xenotime-type ScAsO4, missing Sc atom (v_Sc), in the growth limit that most favours this defect; r²SCAN with HSE06 band edges (remark: further charges may be stable); midgap formation energy 3.36 eV